DFT results

Crystal	Space group	System	Method	Density of electronic states g(E) within roughly 0.2 eV on either side of the Fermi level [states/eV per atom]
Zr2NbAg	-	(110) film, about 7 Å thick	HSE06	1.080
LaYIrGa(010) slab	Amm2, #38	10.4 Å thick layer	HSE06	0.600